orthorhombic MgCd₃S₂Te₂ (Fmm2, orthorhombic) by r²SCAN => crystallographic density D_x 4.804 g/cm^3, mean distance to the closest neighbouring atom 2.596 angstrom, length of lattice vector a 8.751 angstrom, b 8.770 angstrom, c-axis length 12.27 angstrom, mean interatomic distance between tellurium and its 4 nearest neighbouring atoms 2.790 angstrom